First-principles data

formula, space group, system, functional, electron mobility along the channel [cm²/(V s)], channel electron scattering rate Γ_POP due to polar optical phonons [per ps]
Ga2AsTe, No. 164, "carriers: electrons, level: amset-hse06, length: 16, thickness: 5, oxide: 1, gates: 2, supply: 0.7, off: -8, permittivity: 10.5", HSE06, 550, 12.6